Computed values

Calculations on As1 Cl4 Sb3 Te4 in Cm with rVV10 yield a direction-averaged hole mass m_h (harmonic mean) of 0.533 m0, a Voigt–Reuss–Hill shear modulus of 9.94 GPa, a VRH Young's modulus of 25.82 GPa and a Hill-averaged Poisson ratio of 0.299. Calculations on Ba3 Ca1 Te4 in P4/mmm with r2SCAN yield a direction-averaged hole mass m_h (harmonic mean) of 0.428 m0. Calculations on InAl3AsBi3 in Amm2 with MGGAC yield a direction-averaged hole mass m_h (harmonic mean) of 0.125 m0. Calculations on Bi4 Cl4 O1 S1 Se2 in Cm with HSE06+D3(BJ) yield a direction-averaged hole mass m_h (harmonic mean) of 0.929 m0 and a Γ-point frequency of the computational cell's topmost phonon branch of 475.4 cm^-1.